First-principles data

With DFT-r2SCAN, we obtain for Cl interstitial in 3:2:1 (In:Ga:Zn) amorphous In-Ga-Zn oxide (site mean) (remark: a learned potential made the glass; not checked against measurements; a lower hop is often missed; one hop doesn't show how mobile it is) a minimum single-hop activation energy for Cl migration, q = -1 of 1.28 eV.
Calculations on a N2_i molecule in a-In-Ga-Zn-O at an In:Ga:Zn atomic ratio of 1:4:1 (averaged over void-adjacent sites) with DFT-r2SCAN (remark: a learned potential made the glass; not checked against measurements; a lower hop is often missed; one hop doesn't show how mobile it is; the sites that gave a value needn't be typical) yield a minimum Ea for one intersite jump of N2 (q = 0) of 1.89 eV.
Calculations on interstitial H in amorphous Sn-Zn oxide (Sn:Zn = 1:2) (mean over sites) with DFT-HSE06 (remark: a learned potential made the glass; not checked against measurements) yield a lowest single-hop barrier for proton transfer to another O, charge +1 of 0.63 eV.
Calculations on an interstitial O2 molecule in amorphous Ga-Zn oxide (Ga:Zn = 1:1) (mean over sites beside voids) with HISS (remark: a learned potential made the glass; not checked against measurements; it may sooner change its charge at most sites; a lower hop is often missed; one hop doesn't show how mobile it is) yield a minimum Ea for one intersite jump of O2 (q = 0) of 1.29 eV.
With DFT-HSE06, we obtain for F interstitial in 2:1:3 (In:Ga:Zn) amorphous In-Ga-Zn oxide (site mean) (remark: a learned potential made the glass; not checked against measurements; a lower hop is often missed; one hop doesn't show how mobile it is) a minimum single-hop activation energy for F migration, q = -1 of 0.94 eV.
Calculations on F at an interstitial site in amorphous Ga-Zn oxide (Ga:Zn = 5:1 at. ratio) (site mean) with DFT-HSE06 (remark: a learned potential made the glass; not checked against measurements; a lower hop is often missed; one hop doesn't show how mobile it is) yield a minimum single-hop activation energy for F migration, q = -1 of 0.84 eV.
Calculations on molecular N2 at an interstitial site in a-Ga2O3 (averaged over void-adjacent sites) with DFT-r2SCAN (remark: a learned potential made the glass; not checked against measurements; a lower hop is often missed; one hop doesn't show how mobile it is) yield a minimum Ea for one intersite jump of N2 (q = 0) of 2.86 eV.
With HSE06 (relaxed in HSE06), we obtain for an O vacancy holding one H in amorphous In-Hf-Zn oxide (In:Hf:Zn = 3:1:2) (mean over sites) (remark: a learned potential made the glass; not checked against measurements) an Ea,min of the single hop from H on metal to hydroxyl, q = +1 of 1.39 eV.
Calculations on F on O's site in amorphous InGaZnO4 of low density (5.24 g/cm³) (mean over sites) with HSE06 (relaxed in HSE06) (remark: a learned potential made the glass; not checked against measurements; a lower hop is often missed; one hop doesn't show how mobile it is) yield a minimum single-hop activation energy for F migration, q = +1 of 1.28 eV.